DFT-r2SCAN gives Hf<sub>2</sub>OsW (space group #225) a total magnetic moment per atom of 0.00 μB/atom. DFT-r2SCAN predicts that PbPtTi<sub>6</sub> (space group #210) has a total magnetic moment per atom of 0.00 μB/atom. DFT-r2SCAN predicts that Ni2Pd3 (space group P-1) has a total magnetic moment per atom of 0.56 μB/atom. DFT-HSE06 gives N<sub>4</sub>SrTa<sub>2</sub> (space group #173) a total magnetic moment per atom of 0.00 μB/atom. DFT-r2SCAN predicts that CaFeHo<sub>6</sub>Ni<sub>8</sub>Sb<sub>8</sub> (space group #216) (remark: 4f moments left out; the magnetic order is undecided) has a total magnetic moment per atom of 0.00 μB/atom. r2SCAN+U predicts that BaMn<sub>2</sub>O<sub>6</sub>Sr (space group #225) has a total magnetic moment per atom of 0.00 μB/atom. DFT-r2SCAN gives CoHoSb (space group #216) (remark: 4f moments left out) a total magnetic moment per atom of 0.00 μB/atom. DFT-r2SCAN gives AuInNb<sub>8</sub> (space group #65) a total magnetic moment per atom of 0.00 μB/atom. r2SCAN+rVV10 gives BaCuScSe<sub>2</sub>Te (space group #63) a total magnetic moment per atom of 0.00 μB/atom. DFT-r2SCAN predicts that AgBa<sub>2</sub>H<sub>2</sub>InP<sub>2</sub> (space group #53) has a total magnetic moment per atom of 0.00 μB/atom. r2SCAN+rVV10 gives KMg<sub>2</sub>Na<sub>3</sub>S<sub>8</sub>Si<sub>2</sub> (space group #89) a total magnetic moment per atom of 0.00 μB/atom. DFT-PBEsol predicts that ZrMoGeC (space group P-6m2) has a total magnetic moment per atom of 0.00 μB/atom.